Computed values

Measurements on unstrained ZrO2 (tetragonal, P42/nmc) find a band gap of 5.8 eV. t-zirconium dioxide (shear strain of +1.5% between the [001] and [110] directions) was studied in BLYP, where its calculated band gap equals 4.11 eV.

Within DFT (LDA), InSbSeTe2 (R3m) (at 6 GPa) is found to have a calculated band gap of 0.00 eV.

monoclinic SnSr$_{2}$S$_{3}$ (#15) was studied in DFT (PBEsol) (remark: doubtful), where its electron effective mass equals 0.45 m_e.

monoclinic C$_{16}$H$_{10}$HgN$_{4}$S$_{4}$ (#5) (P = 1 GPa) was studied in r2SCAN+D3(BJ), where its calculated smallest direct gap equals 2.596 eV.